Computed values

Task: estimate the mBEEF result for Ga₃AlBAs₅ [Cm].
Answer: calculated minimum direct band gap 1.265 eV

Task: estimate the optB88-vdW result for the neutral Znᵢ defect in YRu₂Zn₂C [P4/mmm] (24-site supercell).
Answer: density of electronic states g(E) within roughly 0.4 eV on either side of the Fermi level 0.404 states/eV per atom